First-principles data

harmonic transition-state theory on RPBE//rev-vdW-DF2 predicts that Si2H6* dissociation to 2 SiH3* on Mo(110) pre-covered with 8.0 O atoms/nm² (1.12 nm² cell) (remark: the layer rearranges into a higher form than its reference, and a lower one may exist; an adsorbed state may be short-lived) has a log10 k_b (s⁻¹ per site, unit coverages) at 300 °C of 4.2.